At the r²SCAN level, orthorhombic Sr4RhZn3 (Pmm2) shows a permittivity at 633 nm (ε1) of -5.5 and a permittivity at 633 nm (ε2) of 11.
According to r²SCAN+rVV10, rhombohedral Y8Si3AsTe3 (R-3m) has a permittivity at 633 nm (ε1) of 5.6 and a permittivity at 633 nm (ε2) of 12.
At the r²SCAN level, Zr3Zn4Se (I4/mcm) shows a permittivity at 633 nm (ε1) of -1.2 and a permittivity at 633 nm (ε2) of 22.
According to r²SCAN, monoclinic Ba3Pt2Zn4 (C2/m) has a permittivity at 633 nm (ε1) of -6.7 and a permittivity at 633 nm (ε2) of 12.
At the r²SCAN level, hexagonal Mg3Ru2RhSn3 (P-62m) shows a permittivity at 633 nm (ε1) of -0.57 and a permittivity at 633 nm (ε2) of 14.
According to r²SCAN, tetragonal SrCuSn6 (P4/mmm) has a permittivity at 633 nm (ε1) of -16 and a permittivity at 633 nm (ε2) of 26.
At the r²SCAN+rVV10 level, orthorhombic La3AsTe2 (Immm) shows a permittivity at 633 nm (ε1) of 4.6 and a permittivity at 633 nm (ε2) of 2.3.
At the r²SCAN level, orthorhombic Sr3Ag4Si4 (Immm) shows a permittivity at 633 nm (ε1) of -0.69 and a permittivity at 633 nm (ε2) of 8.3.